1. NiSi2 in Fm-3m, r2SCAN structure: HSE06 average carrier speed at the Fermi level 9.28 ×10⁵ m/s
2. koutekite (Cu$_5$As$_2$), geometry optimized at the r²SCAN level, axis convention c < a < b: r2SCAN + SOC average carrier speed at the Fermi level 6.52 ×10⁵ m/s
3. ScNi2Ga in Fm-3m, r2SCAN structure: LAK average carrier speed at the Fermi level 4.93 ×10⁵ m/s
4. LuAl in Pbcm, r2SCAN structure, axes c < a < b: r²SCAN average carrier speed at the Fermi level 3.07 ×10⁵ m/s
5. tetragonal SnP (tin phosphide) in I4mm, r2SCAN-relaxed structure: PBEsol average carrier speed at the Fermi level 13.5 ×10⁵ m/s
6. tetragonal YIrSi$_3$ (yttrium iridium silicide) in I4mm, r2SCAN-relaxed structure: r²SCAN average carrier speed at the Fermi level 7.21 ×10⁵ m/s
7. cubic ScRh$_3$C (scandium rhodium carbide) in Pm$\bar{3}$m, r2SCAN-relaxed structure: PBEsol (remark: its Fermi surface is small, so slight doping could change this greatly) average carrier speed at the Fermi level 2.90 ×10⁵ m/s
8. SrCu2Ge2 in I4/mmm, r2SCAN structure: PBEsol average carrier speed at the Fermi level 8.76 ×10⁵ m/s
9. cubic Rb in Im$\bar{3}$m, r2SCAN-relaxed structure: HSE06 average carrier speed at the Fermi level 8.39 ×10⁵ m/s
10. parkerite-type Ni$_3$Bi$_2$Se$_2$, r2SCAN-relaxed structure, c < b < a: r2SCAN + SOC average carrier speed at the Fermi level 4.20 ×10⁵ m/s
11. Hf5Rh2In4 in Pbam, r2SCAN structure, axes c < a < b: r²SCAN average carrier speed at the Fermi level 5.33 ×10⁵ m/s
12. L12 HfRh$_3$, r2SCAN-relaxed structure: LAK average carrier speed at the Fermi level 5.86 ×10⁵ m/s
13. hexagonal Zr$_5$NiSb$_3$ (zirconium nickel antimonide) in P6$_3$/mcm, r2SCAN-relaxed structure: r²SCAN average carrier speed at the Fermi level 3.60 ×10⁵ m/s
14. tetragonal Rh$_2$MoO$_6$ (rhodium molybdenum oxide) in P4$_2$/mnm, r2SCAN-relaxed structure: PBEsol (remark: it has a gap, or nearly one, in some functional, so may be no metal) average carrier speed at the Fermi level 1.55 ×10⁵ m/s
15. L12 Ni$_3$Sn, r2SCAN-relaxed structure: PBEsol average carrier speed at the Fermi level 1.80 ×10⁵ m/s
16. orthorhombic K$_2$SrIn$_7$ intermetallic in Cmcm, structure optimized with r2SCAN, axes chosen so that c > b > a: LAK average carrier speed at the Fermi level 5.91 ×10⁵ m/s
17. orthorhombic HfMoSi (hafnium molybdenum silicide) in Pnma, r2SCAN-relaxed structure, b < a < c: PBEsol average carrier speed at the Fermi level 3.82 ×10⁵ m/s
18. Fe3Al2Si4 in Cmcm, r2SCAN structure, axes a < c < b: LAK average carrier speed at the Fermi level 5.57 ×10⁵ m/s
19. Zr5Sn3C in P63/mcm, r2SCAN structure: PBEsol average carrier speed at the Fermi level 2.86 ×10⁵ m/s
20. Lu4Ru7Ge6 in Im-3m, r2SCAN structure: LAK average carrier speed at the Fermi level 2.68 ×10⁵ m/s
21. orthorhombic Sc$_3$Cu$_4$Si$_4$ (scandium copper silicide) in Immm, structure optimized with r2SCAN, axes chosen so that c > b > a: LAK average carrier speed at the Fermi level 5.86 ×10⁵ m/s
22. C15 TiCr$_2$, r2SCAN-relaxed structure: PBEsol average carrier speed at the Fermi level 4.37 ×10⁵ m/s
23. NiBi3 in Pnma, r2SCAN structure, axes b < a < c: LAK (remark: without dispersion, so weakly bound layers or chains may lie too far apart) average carrier speed at the Fermi level 4.68 ×10⁵ m/s
24. orthorhombic NiSb$_2$ (nickel antimonide) in Pnnm, geometry optimized at the r²SCAN level, axis convention c < a < b: PBEsol average carrier speed at the Fermi level 7.04 ×10⁵ m/s
25. Ga in Cmce, r2SCAN structure, axes a < c < b: r2SCAN + SOC average carrier speed at the Fermi level 12.6 ×10⁵ m/s
26. NaCl-type SnSb, r2SCAN-relaxed structure: LAK (remark: without dispersion, so weakly bound layers or chains may lie too far apart) average carrier speed at the Fermi level 15.6 ×10⁵ m/s
27. hexagonal LiCaPb intermetallic in P$\bar{6}$m2, r2SCAN-relaxed structure: r²SCAN average carrier speed at the Fermi level 4.88 ×10⁵ m/s
28. Zintl phase NaTl, r2SCAN-relaxed structure: r²SCAN (remark: the lattice has imaginary phonons at 295 K in one or more functionals) average carrier speed at the Fermi level 7.90 ×10⁵ m/s
29. Ni2B in I4/mcm, r2SCAN structure: r²SCAN average carrier speed at the Fermi level 4.06 ×10⁵ m/s
30. CsCl-type IrGa, r2SCAN-relaxed structure: LAK average carrier speed at the Fermi level 9.14 ×10⁵ m/s
31. tetragonal SrPd$_2$Sb$_2$ (strontium palladium antimonide) in P4/nmm, r2SCAN-relaxed structure: LAK average carrier speed at the Fermi level 6.30 ×10⁵ m/s
32. Ca3Au4 in R-3, r2SCAN structure: HSE06 average carrier speed at the Fermi level 6.71 ×10⁵ m/s